Simulation summary

rhombohedral ZnInGaO₄ (R3m), Sb(Ga), ordered model, neutral; HSE06 (remark: its small supercell probably lowers the symmetry); nearest-neighbor Sb–O distance: 2.06 Å; k_stretch(Sb–O) for the nearest O: 9.8 eV/Å²; distance between Sb and its 2nd closest neighboring O atom: 2.11 Å; k_stretch(Sb–O) for the 2nd closest O atom to Sb: 6.1 eV/Å²; distance between Sb and its 3rd closest O neighbor: 2.12 Å; Sb–O stretching force constant for the 3rd nearest O atom: 4.1 eV/Å²
beta-Ga₂O₃ (C2/m), Sb(Ga), octahedral Ga site, neutral; HSE06; 5th to 6th shortest Sb–O interatomic distance: 2.36 Å; radial spring constant between antimony and the 5th to 6th closest oxygen atoms: 1.2 eV/Å²
cubic In₂O₃, Sb(In), S6-symmetric In site, charge +2; r2SCAN; d(Sb–O) for the 6 closest O atoms: 2.01 Å; Sb–O stretching force constant for the 6 nearest O neighbors: 9.1 eV/Å²